r²SCAN+rVV10 gives NaSrB5O9 (space group P1) a volumetric mass density of 2.57 g cm⁻³, an energy relative to the most stable decomposition products of 92 meV atom⁻¹ and a cohesive energy (E_coh) of 6.45 eV per atom.
r²SCAN predicts that KBaNb2N4 (space group P4mm) has a volumetric mass density of 5.16 g cm⁻³, an energy relative to the most stable decomposition products of 35 meV atom⁻¹, a cohesive energy (E_coh) of 5.47 eV per atom and a D(EF) of 0.24 per eV per atom.
r²SCAN+rVV10 predicts that CsAuZn2 (space group R3m) has a volumetric mass density of 6.69 g cm⁻³, a cohesive energy (E_coh) of 2.19 eV per atom and a D(EF) of 0.355 per eV per atom.
r²SCAN gives Ba8HfSn7O24 (space group R-3m) a volumetric mass density of 7.31 g cm⁻³, an energy relative to the most stable decomposition products of 0 meV atom⁻¹ and a cohesive energy (E_coh) of 5.46 eV per atom.
PBEsol gives LaPtAu (space group Pnma) a volumetric mass density of 13.51 g cm⁻³ and a D(EF) of 0.40 per eV per atom.
r²SCAN predicts that LiCaYIr3 (space group R3m) has a volumetric mass density of 11.23 g cm⁻³, a cohesive energy (E_coh) of 5.41 eV per atom and a D(EF) of 0.851 per eV per atom.
r²SCAN gives scheelite-type NaIO4 a volumetric mass density of 4.27 g cm⁻³, an energy relative to the most stable decomposition products of 102 meV atom⁻¹ and a cohesive energy (E_coh) of 2.99 eV per atom. In the lab, NaIO4 (I41/a) shows a density of 4174 kg/m³, or 4.174 g/cm³ (tetragonal, 298 K).
r²SCAN predicts that NaHgPO4 (space group Cmcm) has a volumetric mass density of 5.95 g cm⁻³ and a cohesive energy (E_coh) of 4.22 eV per atom.
r²SCAN predicts that CsBa(CO3)F (space group P-6m2) has a volumetric mass density of 4.18 g cm⁻³, an energy relative to the most stable decomposition products of 6 meV atom⁻¹ and a cohesive energy (E_coh) of 5.40 eV per atom.
r²SCAN+rVV10 gives rock-salt SnSe (space group Fm-3m) a volumetric mass density of 6.13 g cm⁻³, a cohesive energy (E_coh) of 3.52 eV per atom and a D(EF) of 0.013 per eV per atom. As measured, SnSe (Pnma) has a cohesive energy of 619 kJ/mol (heats of formation). As measured, SnSe (orthorhombic, Pnma) has a density of 6.18 g/cm³.
r²SCAN predicts that NaZn2ScS4 (space group Pmn21) has a volumetric mass density of 2.98 g cm⁻³, an energy relative to the most stable decomposition products of 167 meV atom⁻¹ and a cohesive energy (E_coh) of 3.82 eV per atom.
r²SCAN predicts that Y2CoRhB4 (space group P21/m) has a volumetric mass density of 6.63 g cm⁻³, a cohesive energy (E_coh) of 6.02 eV per atom and a D(EF) of 0.146 per eV per atom.
r²SCAN gives InHf4N3 (space group P63/mmc) a volumetric mass density of 12.79 g cm⁻³, an energy relative to the most stable decomposition products of 6 meV atom⁻¹, a cohesive energy (E_coh) of 6.80 eV per atom and a D(EF) of 0.22 per eV per atom.
r²SCAN predicts that Ni2AlSi (space group Fm-3m) has a volumetric mass density of 6.42 g cm⁻³, an energy relative to the most stable decomposition products of 45 meV atom⁻¹, a cohesive energy (E_coh) of 4.93 eV per atom and a D(EF) of 0.28 per eV per atom.
r²SCAN gives Pd2CdZn (space group P4/mmm) a volumetric mass density of 10.46 g cm⁻³, an energy relative to the most stable decomposition products of 51 meV atom⁻¹, a cohesive energy (E_coh) of 3.17 eV per atom and a D(EF) of 0.21 per eV per atom.
r²SCAN+rVV10 predicts that KYCdTe3 (space group Cmcm) has a volumetric mass density of 5.11 g cm⁻³, an energy relative to the most stable decomposition products of 23 meV atom⁻¹ and a cohesive energy (E_coh) of 3.61 eV per atom.
r²SCAN gives YCuAl2 (space group Cmcm) a volumetric mass density of 4.74 g cm⁻³, an energy relative to the most stable decomposition products of 32 meV atom⁻¹, a cohesive energy (E_coh) of 4.29 eV per atom and a D(EF) of 0.34 per eV per atom.
r²SCAN predicts that Sr2Nb2O5 (space group P4/mmm) has a volumetric mass density of 5.60 g cm⁻³, an energy relative to the most stable decomposition products of 146 meV atom⁻¹, a cohesive energy (E_coh) of 6.18 eV per atom and a D(EF) of 0.19 per eV per atom.
r²SCAN predicts that La4Rh3 (space group I-43d) has a volumetric mass density of 7.92 g cm⁻³, an energy relative to the most stable decomposition products of -6 meV atom⁻¹, a cohesive energy (E_coh) of 5.31 eV per atom and a D(EF) of 0.75 per eV per atom.
r²SCAN predicts that LiMgPdSb (space group F-43m) has a volumetric mass density of 6.06 g cm⁻³, a cohesive energy (E_coh) of 2.97 eV per atom and a D(EF) of 0.305 per eV per atom.
r²SCAN gives NbNi5Ga4 (space group P63/mmc) a volumetric mass density of 8.82 g cm⁻³, an energy relative to the most stable decomposition products of 33 meV atom⁻¹, a cohesive energy (E_coh) of 4.47 eV per atom and a D(EF) of 0.68 per eV per atom.
r²SCAN gives Rb6SeI (space group Amm2) a volumetric mass density of 2.48 g cm⁻³, an energy relative to the most stable decomposition products of 100 meV atom⁻¹, a cohesive energy (E_coh) of 1.84 eV per atom and a D(EF) of 0.45 per eV per atom.
r²SCAN predicts that Cs2SrP2O7 (space group C2/c) has a volumetric mass density of 4.20 g cm⁻³, an energy relative to the most stable decomposition products of -24 meV atom⁻¹ and a cohesive energy (E_coh) of 5.21 eV per atom.
r²SCAN+rVV10 gives BiBr2Cl (space group C2/m) a volumetric mass density of 4.92 g cm⁻³, an energy relative to the most stable decomposition products of 10 meV atom⁻¹ and a cohesive energy (E_coh) of 2.64 eV per atom.
r²SCAN gives RbHS (space group P4/nmm) a volumetric mass density of 2.77 g cm⁻³, an energy relative to the most stable decomposition products of 25 meV atom⁻¹ and a cohesive energy (E_coh) of 2.89 eV per atom.
r²SCAN predicts that Cs2Au2TeS (space group Pmm2) has a volumetric mass density of 5.89 g cm⁻³, an energy relative to the most stable decomposition products of 18 meV atom⁻¹ and a cohesive energy (E_coh) of 3.09 eV per atom.
r²SCAN predicts that ScZrPt2 (space group Fm-3m) has a volumetric mass density of 11.98 g cm⁻³, an energy relative to the most stable decomposition products of 123 meV atom⁻¹, a cohesive energy (E_coh) of 6.41 eV per atom and a D(EF) of 0.83 per eV per atom.
r²SCAN+rVV10 predicts that SnF2 (space group P4/mbm) has a volumetric mass density of 5.26 g cm⁻³, a cohesive energy (E_coh) of 4.03 eV per atom and a D(EF) of 0.003 per eV per atom. When SnF2 (C2/c) is measured, the cohesive energy is 3.81 eV per atom (heats of formation). When SnF2 (monoclinic, C2/c) is measured, the density is 4.8749 g/cm³ (single crystal, 293 K, buoyancy).
PBEsol gives C15 YIr2 (space group Fd-3m) a volumetric mass density of 14.95 g cm⁻³ and a D(EF) of 0.55 per eV per atom.
r²SCAN+rVV10 gives ZnAsSe3 (space group R-3) a volumetric mass density of 5.28 g cm⁻³, an energy relative to the most stable decomposition products of 137 meV atom⁻¹ and a cohesive energy (E_coh) of 2.83 eV per atom.
r²SCAN+rVV10 gives SnWO4 (space group P21/c) a volumetric mass density of 6.47 g cm⁻³ and a cohesive energy (E_coh) of 5.88 eV per atom.
r²SCAN+rVV10 predicts that BeSnF4 (space group C2/c) has a volumetric mass density of 4.22 g cm⁻³, an energy relative to the most stable decomposition products of 101 meV atom⁻¹ and a cohesive energy (E_coh) of 4.70 eV per atom.